Calculated properties

When cubic ZrRu$_{3}$C (Pm-3m, #221) is calculated with r²SCAN, the G-modulus is 167 GPa, the Young modulus is 417 GPa, the Poisson ratio is 0.25, the ρ$_{calc}$ is 9.99 g/cm3, the hydrostatic bulk modulus is 277 GPa and the universal elastic anisotropy index is 0.10.
We ran r²SCAN on monoclinic La$_{4}$RhCu (P2$_{1}$/m, #11) and found that its G-modulus is 14.8 GPa, its Young modulus is 39.1 GPa, its Poisson ratio is 0.32, its ρ$_{calc}$ is 6.70 g/cm3, its hydrostatic bulk modulus is 34.6 GPa and its universal elastic anisotropy index is 0.81.